Compound; Space group; Case; Method; Remark; Specific surface energy [J m-2]
LiAg23S8F8; P1; (1-10) surface; r2SCAN; -; 0.4
KCeS2; R-3m; (0001) surface; r2SCAN; -; 0.5
CuGa3(NO2)4(NO3)16(001); C2, No. 5; -; r2SCAN+rVV10; may be polar; 0.3
Ti2CO(10-17); R-3m, No. 166; -; r2SCAN; -; 1.8
brownmillerite Ca2Al2O5(010); -; -; r2SCAN+rVV10; -; 1.8
TaNbV2Ni2 intermetallic; Amm2, No. 38; (111) facet, spin-unpolarized; r2SCAN; -; 2.9
MnAl3 intermetallic; P-6m2, No. 187; (21-31) facet; r2SCAN; perhaps lowered by a distortion; 1.3
Nb6FeRh intermetallic; Pm-3, No. 200; (110) facet; r2SCAN+rVV10; -; 3.1
CaMg2Bi2 intermetallic; P-3m1, No. 164; (0001) facet; r2SCAN; -; 0.5
VMnB3 (vanadium manganese boride); Cmcm, No. 63; (101) facet; r2SCAN; -; 2.6
ScSi3 (scandium silicide); Cmcm, No. 63; (061) facet; r2SCAN; -; 1.2
La6As5Se(131); C2/m, No. 12; -; r2SCAN; -; 0.6
Y2Cu2Zn intermetallic; Immm, No. 71; (011) facet; r2SCAN; -; 1.2
CsCu3S2 (cesium copper sulfide); C2/m, No. 12; (111) facet; r2SCAN; perhaps lowered by a distortion; 0.3
Be8Sn7SiAs16(105); I-4, No. 82; -; r2SCAN; may be polar; 0.9
Tl2CdBr2Cl2(120); Ama2, No. 40; -; r2SCAN+rVV10; -; 0.3